DFT results

| compound | space group | system | functional | ⁵⁷Fe Mössbauer isomer shift δ [mm/s] |
|---|---|---|---|---|
| Cd3Fe(SO4)4 | Pm, No. 6 | element: Fe | r2SCAN, calibrated | 1.30 |
| Ca2Fe3O8 | C2, No. 5 | element: Fe | r2SCAN, calibrated | 0.08 |
| Fe2Mo3O12 | Pm, No. 6 | element: Fe | r2SCAN, calibrated | 0.48 |
| Ba2FeTiO6 | R-3m | element: Fe | r2SCAN, calibrated | 0.09 |